undercoordinated C atom with three Si neighbours near the interface of 4H-SiC/SiO2 on the polar faces of the 4H-SiC, 0.8 Å into the 4H-SiC from interface 2, the C face, (000-1), of 4H-SiC against SiO2, total charge 0, reaction: C-H → bare C + H in a nearby bond | r2SCAN meta-GGA (remark: one path at one site in one model; only H's modes are counted; the same calculation in HSE06 missed its lab check) | change in forward barrier height due to zero-point energy, for hydrogen -0.136 eV | ΔE_ZPE‡ (forward, D) -0.096 eV | zero-point correction to the reverse barrier with hydrogen -0.125 eV | ΔE_ZPE,rev (D) -0.088 eV | ΔE_ZPE (reaction, H) -0.012 eV | ZPE(final state) − ZPE(initial state), D isotope -0.008 eV
V_N near the Si3N4/GaN interface on the polar faces of GaN, 1.4 Å into the amorphous Si3N4 from interface 2, the N face, (000-1), of GaN against Si3N4, total charge +1, reaction: the N vacancy + H2 → 2 H on its cations | r2SCAN meta-GGA (remark: one path at one site in one model; the bonds that change differ from those named; the reactants have a lower arrangement; only H's modes are counted; not checked against measurements) | change in forward barrier height due to zero-point energy, for hydrogen -0.027 eV | ΔE_ZPE‡ (forward, D) -0.019 eV | zero-point correction to the reverse barrier with hydrogen -0.090 eV | ΔE_ZPE,rev (D) -0.064 eV | ΔE_ZPE (reaction, H) 0.063 eV | ZPE(final state) − ZPE(initial state), D isotope 0.045 eV
Ge_2O≡Ge dangling bond near the Ge(001)/Al2O3 interface, 0.3 Å into the Ge from interface 2, the lower (001) face of Ge against Al2O3, total charge 0, reaction: Ge• + HF → Ge-F + H | r2SCAN meta-GGA (remark: one path at one site in one model; the released atom ends up bonded, not free; the start was held apart, and is no minimum; a doubtful saddle; no saddle lies above both ends; only H's modes are counted; not checked against measurements) | change in forward barrier height due to zero-point energy, for hydrogen 0.000 eV | ΔE_ZPE‡ (forward, D) 0.000 eV | zero-point correction to the reverse barrier with hydrogen -0.036 eV | ΔE_ZPE,rev (D) -0.026 eV | ΔE_ZPE (reaction, H) 0.036 eV | ZPE(final state) − ZPE(initial state), D isotope 0.026 eV
regular network O atom close to the interface in model 2 of amorphous SiO2 on amorphous InGaZnO4, 0.5 Å into the amorphous InGaZnO4 from interface 1, total charge +1, reaction: O-H → H on another O, sought towards the channel's middle | r2SCAN meta-GGA (remark: one path at one site in one model; may include a change elsewhere in the stack; only H's modes are counted; not checked against measurements) | change in forward barrier height due to zero-point energy, for hydrogen -0.133 eV | ΔE_ZPE‡ (forward, D) -0.094 eV | zero-point correction to the reverse barrier with hydrogen -0.144 eV | ΔE_ZPE,rev (D) -0.102 eV | ΔE_ZPE (reaction, H) 0.010 eV | ZPE(final state) − ZPE(initial state), D isotope 0.007 eV
a Ga dangling bond (backed by two As and one O) near the interface of Al2O3 on cation-terminated In0.5Ga0.5As(001), 0.5 Å into the In0.5Ga0.5As from interface 2, the lower cation-terminated (001) face of In0.5Ga0.5As against Al2O3, total charge 0, reaction: Ga• + HCl → Ga-Cl + H | r2SCAN meta-GGA (remark: one path at one site in one model; the dangling bond's spin starts on another atom; the released atom ends up bonded, not free; the products have a lower arrangement; only H's modes are counted; not checked against measurements) | change in forward barrier height due to zero-point energy, for hydrogen -0.097 eV | ΔE_ZPE‡ (forward, D) -0.068 eV | zero-point correction to the reverse barrier with hydrogen -0.121 eV | ΔE_ZPE,rev (D) -0.085 eV | ΔE_ZPE (reaction, H) 0.024 eV | ZPE(final state) − ZPE(initial state), D isotope 0.017 eV
Si(001)/Si2N2O interface, Si dangling bond (backed by three Si, a centre of the Pb family) near the interface, 0.8 Å into the Si from interface 1, total charge 0, reaction: Si• + H2O → Si-OH + H | r2SCAN meta-GGA (remark: one path at one site in one model; the bonds that change differ from those named; the released atom ends up bonded, not free; only H's modes are counted; not checked against measurements) | change in forward barrier height due to zero-point energy, for hydrogen -0.233 eV | ΔE_ZPE‡ (forward, D) -0.164 eV | zero-point correction to the reverse barrier with hydrogen -0.143 eV | ΔE_ZPE,rev (D) -0.101 eV | ΔE_ZPE (reaction, H) -0.090 eV | ZPE(final state) − ZPE(initial state), D isotope -0.063 eV
oxygen vacancy (V_O) close to the interface between amorphous Al2O3 and amorphous InGaZnO4, 0.6 Å into the amorphous Al2O3 from interface 1, total charge +1, reaction: H in the O vacancy → the vacancy + H on a nearby anion | r2SCAN meta-GGA (remark: one path at one site in one model; may include a change elsewhere in the stack; the products have a lower arrangement; only H's modes are counted; not checked against measurements) | change in forward barrier height due to zero-point energy, for hydrogen -0.079 eV | ΔE_ZPE‡ (forward, D) -0.056 eV | zero-point correction to the reverse barrier with hydrogen -0.190 eV | ΔE_ZPE,rev (D) -0.135 eV | ΔE_ZPE (reaction, H) 0.111 eV | ZPE(final state) − ZPE(initial state), D isotope 0.079 eV
threefold-coordinated Ga with a dangling bond, bonded to two As and one O, near the interface of Al2O3 on the Ga-terminated GaAs(001) surface, 0.5 Å into the GaAs from interface 2, the lower cation-terminated (001) face of GaAs against Al2O3, total charge 0, reaction: Ga• + NH3 → Ga-NH2 + H | r2SCAN meta-GGA (remark: one path at one site in one model; the released atom ends up bonded, not free; only H's modes are counted; not checked against measurements) | change in forward barrier height due to zero-point energy, for hydrogen -0.204 eV | ΔE_ZPE‡ (forward, D) -0.144 eV | zero-point correction to the reverse barrier with hydrogen -0.042 eV | ΔE_ZPE,rev (D) -0.030 eV | ΔE_ZPE (reaction, H) -0.161 eV | ZPE(final state) − ZPE(initial state), D isotope -0.114 eV
a regular Hf-O bond near the interface of amorphous HfO2 on amorphous In2O3, 2.0 Å into the amorphous HfO2 from interface 1, total charge 0, reaction: Hf-O + H2 → Hf-H + H-O | r2SCAN meta-GGA (remark: one path at one site in one model; an end point may not be fully relaxed; the path dips below its end; the products have a lower arrangement; only H's modes are counted, with one too many at the saddle; not checked against measurements) | change in forward barrier height due to zero-point energy, for hydrogen 0.047 eV | ΔE_ZPE‡ (forward, D) 0.033 eV | zero-point correction to the reverse barrier with hydrogen -0.083 eV | ΔE_ZPE,rev (D) -0.059 eV | ΔE_ZPE (reaction, H) 0.130 eV | ZPE(final state) − ZPE(initial state), D isotope 0.092 eV
a Ge dangling bond (backed by two Ge and one O) near the interface of GeO2 on Ge(001), 0.9 Å into the Ge from interface 1, total charge 0, reaction: Ge• + H2O → Ge-OH + H | r2SCAN meta-GGA (remark: one path at one site in one model; the released atom ends up bonded, not free; an end point may not be fully relaxed; more than one step, with one saddle converged; the path dips below its start; the path dips below its end; only H's modes are counted; not checked against measurements) | change in forward barrier height due to zero-point energy, for hydrogen -0.234 eV | ΔE_ZPE‡ (forward, D) -0.166 eV | zero-point correction to the reverse barrier with hydrogen -0.090 eV | ΔE_ZPE,rev (D) -0.064 eV | ΔE_ZPE (reaction, H) -0.144 eV | ZPE(final state) − ZPE(initial state), D isotope -0.102 eV
a Si dangling bond (backed by one Ge, one O and one Si) near the interface of HfO2/SiO2 on Si0.5Ge0.5(001) strained to Si, 0.4 Å into the Si0.5Ge0.5 from interface 4, the lower (001) face of Si0.5Ge0.5 against SiO2, total charge 0, reaction: Si-H → bare Si + H in a nearby bond | r2SCAN meta-GGA (remark: one path at one site in one model; the bonds that change differ from those named; only H's modes are counted; the same calculation in HSE06 missed its lab check) | change in forward barrier height due to zero-point energy, for hydrogen -0.059 eV | ΔE_ZPE‡ (forward, D) -0.042 eV | zero-point correction to the reverse barrier with hydrogen -0.069 eV | ΔE_ZPE,rev (D) -0.049 eV | ΔE_ZPE (reaction, H) 0.010 eV | ZPE(final state) − ZPE(initial state), D isotope 0.007 eV
an O vacancy near the interface of monoclinic HfO2(001) on amorphous SiO2, 2.5 Å into the monoclinic HfO2 from interface 1, total charge +1, reaction: H in the O vacancy → the vacancy + H on a nearby anion | r2SCAN meta-GGA (remark: one path at one site in one model; only H's modes are counted; not checked against measurements) | change in forward barrier height due to zero-point energy, for hydrogen 0.002 eV | ΔE_ZPE‡ (forward, D) 0.001 eV | zero-point correction to the reverse barrier with hydrogen -0.110 eV | ΔE_ZPE,rev (D) -0.078 eV | ΔE_ZPE (reaction, H) 0.112 eV | ZPE(final state) − ZPE(initial state), D isotope 0.079 eV